DFT results

Crystal, Symmetry, System, Method, Remark, Result
tetragonal Sr2MnO3Cl (100), "P4/nmm, tetragonal", 7.7 Å thick layer, DFT (LDA), -, conduction band minimum below the vacuum level 3.3 eV
hexagonal ZrPd2Sb, "P63/mmc, hexagonal", "arsenic substitutional on antimony, 1-in-8 replacement", r²SCAN+D3(BJ)-ATM, -, electronic DOS in a window of about ±0.4 eV centered on the Fermi energy 0.515 states/eV per atom
monoclinic ordered Ta0.375Nb0.625P, "Cm, monoclinic", "neutral antisite phosphorus on the niobium sublattice (site 2 of 5), 32-atom simulation cell, with respect to the elemental phases", DFT-HSE06, doubtful: it includes the strain energy of another functional's geometry, formation enthalpy 5.1 eV
hexagonal Ti2GeN, "P63/mmc, hexagonal", -, DFT-HSE06, -, electronic DOS in a window of about ±0.4 eV centered on the Fermi energy 0.392 states/eV per atom; modulus of rigidity (Hill average) 97.67 GPa; Young's modulus E in the Hill approximation 249.6 GPa; elastic tensor component C11 281.8 GPa; elastic tensor component C12 129.7 GPa; elastic tensor component C13 133.1 GPa